{"formula": "Pb4Sn4Se2Te3S3", "sg": "#6", "xc": "PET-OMat-S (machine-learned potential)", "mean atomic volume [Å³ per atom]": 31.2}
{"formula": "Pd2In", "sg": "#62", "xc": "DFT-PBEsol", "mean atomic volume [Å³ per atom]": 16.2}
{"formula": "La4Zn4SiGe3", "sg": "#5", "xc": "DFT-r2SCAN", "mean atomic volume [Å³ per atom]": 22.9}
{"formula": "Cu2HgSiS2Te2", "sg": "#1", "xc": "PET-OMat-S (machine-learned potential)", "mean atomic volume [Å³ per atom]": 23.9}
{"formula": "EuZn2Sn2", "sg": "#129", "xc": "DFT-r2SCAN", "mean atomic volume [Å³ per atom]": 23.6}
{"formula": "MgPb3S2Se2", "sg": "#166", "xc": "DFT-HSE06", "mean atomic volume [Å³ per atom]": 25.6}
{"formula": "HfTa2MoC3", "sg": "#8", "xc": "DFT-HSE06", "mean atomic volume [Å³ per atom]": 12.2}
{"formula": "Ba6MgPbO2", "sg": "#225", "xc": "DFT-r2SCAN", "mean atomic volume [Å³ per atom]": 33.9}
{"formula": "TaMo6", "sg": "#148", "xc": "EAM (force field)", "mean atomic volume [Å³ per atom]": 15.9}
{"formula": "Zr2Ti2C3", "sg": "#12", "xc": "DFT-r2SCAN", "mean atomic volume [Å³ per atom]": 13.4}
{"formula": "SrAg2SeTe", "sg": "#156", "xc": "DFT-r2SCAN", "mean atomic volume [Å³ per atom]": 27.2}
{"formula": "Ta3Mo4Cr", "sg": "P4/mmm", "xc": "DFT-r2SCAN", "mean atomic volume [Å³ per atom]": 15.9}
{"formula": "TiNb5Mo4Co2", "sg": "#107", "xc": "SevenNet-0 (machine-learned potential)", "mean atomic volume [Å³ per atom]": 16.0}
{"formula": "Ti4C2SSe", "sg": "#187", "xc": "DFT-PBEsol", "mean atomic volume [Å³ per atom]": 12.6}
{"formula": "Pt2Pd7", "sg": "#162", "xc": "MACE-MPA-0 (machine-learned potential)", "mean atomic volume [Å³ per atom]": 15.5}
{"formula": "BaCaTi2O6", "sg": "#25", "xc": "DFT-r2SCAN", "mean atomic volume [Å³ per atom]": 12.3}
{"formula": "ZnCd4S4Se", "sg": "#1", "xc": "SevenNet-0+D3(BJ) (machine-learned potential)", "mean atomic volume [Å³ per atom]": 24.6}
{"formula": "AgIBr2", "sg": "#12", "xc": "SevenNet-0+D3(BJ) (machine-learned potential)", "remark": "doubtful: it relaxed to a cell whose proportions differ from the given one's by over 8%", "mean atomic volume [Å³ per atom]": 30.2}
{"formula": "Na3CaTa4N8", "sg": "#166", "xc": "DFT-r2SCAN", "mean atomic volume [Å³ per atom]": 11.9}
{"formula": "Zr4HfTaMo2C8", "sg": "#12", "xc": "SevenNet-0 (machine-learned potential)", "mean atomic volume [Å³ per atom]": 12.1}
{"formula": "Cu12Ga3Ge", "sg": "#42", "xc": "PET-OMAD-S (machine-learned potential)", "mean atomic volume [Å³ per atom]": 12.1}
{"formula": "Sn2CdTe3", "sg": "#69", "xc": "PET-OMat-S (machine-learned potential)", "mean atomic volume [Å³ per atom]": 31.5}
{"formula": "MgCu5", "sg": "#12", "xc": "DFT-r2SCAN", "mean atomic volume [Å³ per atom]": 12.4}
{"formula": "Mg3ZnO4", "sg": "#129", "xc": "DFT-PBEsol", "mean atomic volume [Å³ per atom]": 9.5}